Task: estimate the ωB97M-V//ωB97X-D3(BJ) result for gaseous NbH2⁻ (anion of: niobium dihydride).
Answer: 2S+1 (ground state) 5